Simulation summary

| Formula | Symmetry | Case | Theory | Remark | Ionisation energy [eV] | measured |
|---|---|---|---|---|---|---|
| wurtzite cadmium(II) selenide | P63mc, no. 186 | (10-10)-oriented surface, 11.2 Å film | hybrid DFT (HSE06) | - | 6.22 | CdSe (wurtzite, P63mc): ionisation energy = 6.62 eV (photothreshold) |
| α-SnO | P4/nmm | sheet, 2 layers | DFT (LDA) | - | 4.53 | SnO (P4/nmm): ionisation energy = 4.65 eV (film, p-type, measured in air, photoelectron spectroscopy in air) |
| InGaAl2N4 | I-4, no. 82 | (1 0 0)-oriented surface, 9.1 Å film | DFT (PBE) | - | 4.72 | - |
| muriate of potash | - | (110) film, about 8 Å thick, with Na for the outermost K | DFT (r2SCAN) | doubtful: the cell isn't fully relaxed | 6.32 | - |
| InAl2N3 | P3m1, no. 156 | (11-20)-oriented surface, 9.8 Å film | DFT (PBE) | - | 5.20 | - |
| InGaNAs | - | (11-20) film, about 8 Å thick (on the ordered crystal's own axes), with Sb for the outermost As | PBE+D3 | - | 4.84 | - |
| InAl2Sb3 | P3m1 | (11-20) surface, 6.6 Å film | DFT (LDA) | - | 5.02 | - |
| β-Si3N4 | P63/m | (0001) surface, 5.8 Å film | DFT (PBEsol) | - | 6.23 | - |
| CsSc3Au2Te6 | C2/m, no. 12 | (1 1 0)-oriented surface, 4.0 Å film | optB88-vdW | - | 5.07 | - |
| SnPt4Se10 | C2/m, no. 12 | sheet, 2 layers | DFT (LDA) | - | 5.29 | - |
| LiF | Fm-3m | (110) surface, 7.2 Å film | DFT (r2SCAN) | - | 7.52 | LiF (Fm-3m): ionisation energy = 12 eV (approximate value, top of F 2p valence band) |
| InAl2GaAs3Sb | Cm, no. 8 | (0 1 0)-oriented surface, 6.2 Å film | DFT (PBEsol) | - | 5.06 | - |
| Al5InN6 | C2/m, no. 12 | (0 1 0)-oriented surface, 13.3 Å film | DFT (PBEsol) | - | 4.44 | - |
| NbReS4 | - | sheet | DFT (PBEsol) | - | 5.82 | - |
| ordered Mg0.5Zn0.5O | P4/mmm, no. 123 | (1 1 0)-oriented surface, 6.4 Å film | PBE+D3 | - | 4.52 | - |
| MoSeTe | R3m, no. 160 | sheet, 2 layers | r2SCAN+D3(BJ) | doubtful | 5.68 | - |